DFT results

* CsKBr₂ (#164), (11-20) surface plane, 7.1 Å film: vdW-DF2 electron affinity 1.5 eV